SiOCH model surface of methylated a-SiO<sub>2</sub> (2.8 Si-CH<sub>3</sub>/nm², 1.4 OH/nm²), reaction [C6H14Si]H* + RuO4 → [C6H14Si]ORuO2(OH)* at a full inhibitor layer of butyl(dimethylamino)dimethylsilane (bound by SiMe2(nBu)(NMe2) + H* → SiC6H15* + C2H7N; 0.7 per nm²), 10 Pa gas pressure, 1.45 nm² cell / transition-state theory on optB88-vdW//r²SCAN+rVV10 (remark: not checked against measurements; one patch of a glass that a learned potential made; the slab may have a lower form; with estimated vibrations) / E<sub>a</sub>(from adsorbed state, 250 °C) in the Arrhenius rate law 0.96 eV / log10[k(250 °C)/s⁻¹] for the adsorbed precursor state reacting 3.4 / log k<sub>b</sub> (base 10, backward reaction, s⁻¹) at 250 °C -0.4 / log10 of the reaction probability at 250 °C -7.9
a-Si<sub>3</sub>N<sub>4</sub> with 4.3 NH<sub>2</sub>/nm² and 4.3 NH/nm², reaction FC6H4NH2 → C6H5FN* + H* (by N-H scission, opening one of the surface's Si-N bonds), 10 Pa gas pressure, 1.16 nm² cell / transition-state theory on ωB97M-V//r²SCAN+rVV10 (remark: r2SCAN+rVV10 missed its lab check on sticking probabilities; a lower path may exist; its edge-sharing tetrahedra may be unusually reactive; one patch of a glass that a learned potential made; the adsorbed and transition states count from slightly different forms of the surface; the slab has a lower form) / E<sub>a</sub>(from adsorbed state, 250 °C) in the Arrhenius rate law 1.57 eV / log10[k(250 °C)/s⁻¹] for the adsorbed precursor state reacting -3.0 / log10(r<sub>fwd</sub> / s⁻¹) per site at 250 °C, reverse reaction neglected -8.5